Calculated properties

compound, symmetry, system, functional, remark, isotropic ⁷³Ge hyperfine coupling a [MHz], axial ⁷³Ge hyperfine coupling b (A∥ = a + 2b) [MHz]
diamond-cubic Ge, Fd-3m, "interstitial Zn, at the measured lattice, charge +1, spin 1/2, about Td symmetry, nucleus: Ge with 4 Ge at 2.45 to 2.51 Å and 1 Zn at 2.87 Å, 2.87 Å from the atom with the most spin, mean of 6 alike", DFT-HSE06, probably depends on the cell's size; the isotropic part lacks core polarization, -12.4, -0.17